DFT results

With r²SCAN, we obtain for an H interstitial near the interface of fully strained Al0.5Ga0.5N on GaN(0001) (2.7 Å inside GaN from interface 1, where its (0001) Ga face meets Al0.5Ga0.5N, bonds to 1 N in charge state +1 and to 3 Ga in charge state -1) (remark: one site in one model; a metastable level in HSE06; the same calculation in HSE06 missed its lab check) a 0/-1 trap level above the GaN valence band edge of 1.49 eV.